a rearranged form of amorphous Al2O3 with OH, after adsorbing 5.4 HCl per nm², 1.11 nm² cell
functional: r2SCAN+rVV10
remark: a rebuilt layer, which a real surface needn't reach; from a provisional projection; one patch of a glass that a learned potential made
⟨ICOHP⟩ of Cl–Al bonds, added Cl bound to 1 Al: -6.38 eV
ICOBI_avg (Cl–Al) for added Cl with 1 Cl–Al bonds: 0.74